Simulation summary

| compound | space group | case | theory | remark | result |
|---|---|---|---|---|---|
| trigonal CsFeS$_2$O$_8$ | P$\bar{3}$ | - | DFT-PBEsol | not the ground state | K$_0$ 26 GPa |
| monoclinic BaAgBiSe$_3$ (010) surface | P2$_1$/m | 8.5 Å film | DFT-PBEsol | - | electron affinity χ 3.46 eV |
| orthorhombic Sr$_3$Pd$_2$Al$_9$ | Immm | substitutional tin on the aluminum site (4-fold site), 5.56% Sn | HISS | - | electronic density of states near the Fermi level (within about 0.4 eV) 0.309 states/eV per atom |
| monoclinic Ge$_2$SiC | Pm | substitutional phosphorus on the silicon site (next to 3 C), 1 in 6 | DFT (r2SCAN) | - | unit-cell edge length a 6.190 angstrom; b lattice parameter 3.613 angstrom; length of lattice vector c 8.599 angstrom; mean dopant-site bond length (CN = 3) 2.059 angstrom; relative change in mean atomic volume 0.377 % |
| monoclinic CaNi$_5$Al$_7$ | C2 | substitutional silicon on the aluminum site (next to 6 Al and 4 Ni), 1 in 14 | DFT (LDA) | - | electronic density of states near the Fermi level (within about 0.4 eV) 0.464 states/eV per atom |
| hexagonal Zn$_3$S$_2$Se | P6$_3$mc | - | optB86b-vdW | - | calculated widest band gap in the vicinity of the Fermi level 1.550 eV; calculated HOMO-LUMO gap 1.550 eV |
| cubic ScHfRhCo (110) surface | F$\bar{4}$3m | 6.7 Å film | HISS | - | calculated band gap 0.00 eV |
| wolframite-type scandium tantalate | - | - | GW (G₀W₀@r2SCAN) | - | median optical excitation energy 9.914 eV |